We ran rVV10 on HfVSe4 (#11) and found that its formation energy is -0.92 eV/atom.

We ran DFT-PBEsol on the (11-20) surface of LaIrAl2 (R3m) (10.9 Å film) and found that its density of states within about 0.2 eV of the Fermi level is 0.573 states/eV per atom.

When CaPd2PAs (#107) is calculated with DFT-HSE06, the density of states within about 0.2 eV of the Fermi level is 0.306 states/eV per atom.

We ran DFT-PBEsol on the (010) surface plane of InGaAlSb3 (#38) (8.7 Å film) and found that its mean distance to the nearest neighbour is 2.797 Å, its distance between the film's outermost nuclei is 6.526 Å and its shortest distance between two atoms is 2.704 Å.

We ran DFT-r2SCAN on MnCr2TaO8 (#65) (remark: not the ground state) and found that its lattice constant a is 6.373 Å, its lattice constant b is 6.432 Å, its lattice constant c is 5.912 Å, its density is 6.413 g/cm³, its mean distance to the nearest neighbour is 1.922 Å and its shortest distance between two atoms is 1.911 Å.

We ran DFT-r2SCAN on a neutral Mg-on-In antisite in Mg2Ni3In (#194) (36-atom cell, from the pure elements) and found that its formation energy is 0.38 eV.

When HfSn3O8 (#71) is calculated with DFT-r2SCAN, the lattice constant a is 6.416 Å, the lattice constant b is 6.754 Å and the lattice constant c is 6.777 Å.

We ran vdW-DF-cx on the (110) surface of Mn2CoSb (F-43m) (8.3 Å film) (remark: doubtful: it includes the strain energy of another functional's geometry) and found that its surface energy is 2.02 J/m2.